First-principles data

Crystal & Symmetry & Functional & Remark & ΔH$_{mix}$ relative to NaBr (Fm$\bar{3}$m) and LiBr (Fm$\bar{3}$m) [meV atom⁻¹] \\
\hline
ordered Na$_{0.75}$Li$_{0.25}$Br & #221 & SCAN & doubtful: it includes the strain energy of another functional's geometry & 16.96 \\